1. InMgAgSe3 in Cm: r2SCAN+rVV10 and r2SCAN average ħω_LO 27 meV